Computed values

RPBE gives intermetallic Ag6ZnGa (112) (space group P4/mmm) (remark: on (112), next to Ag and Ga, at a higher saddle than the lowest, with the bond at 1.77 Å) a transition-state energy for splitting O2 in RPBE of -0.249 eV.
RPBE gives a (110)-oriented surface of Pd2GaTe (palladium gallium telluride) (space group Pmc21) (remark: on (110), next to Ga and Pd, at a higher saddle than the lowest, with the bond at 1.81 Å) a transition-state energy for splitting O2 in RPBE of 0.27 eV.